Compound & Symmetry & Method & Result \\
\hline
ZrIrAl & #189 & PBEsol & density of states within about 0.2 eV of the Fermi energy 0.568 states/eV per atom \\
Sc$_{5}$Co$_{4}$Sb & #123 & BLYP+SOC & density of states within about 0.2 eV of the Fermi energy 0.496 states/eV per atom; maximum spin magnetic moment on a single atom 0.392 Bohr magnetons; maximum magnitude of the site-projected orbital moment 0.022 Bohr magnetons \\